* Y$_2$LaScSi$_4$O$_{14}$ (C2): PBEsol (remark: doubtful: it includes the strain energy of another functional's geometry) mixing energy relative to YScSi$_2$O$_7$ and YLaSi$_2$O$_7$ in the C2 structure 21.41 meV per atom